r2SCAN+rVV10 predicts that one Sc atom on a free-standing 1H-WS₂ sheet with an O impurity on one S site of the upper surface (activated state for permeation through the membrane) has a distance of closest approach between Sc and W atoms of 2.46 Å and a deformation energy of the sheet of 8.25 eV.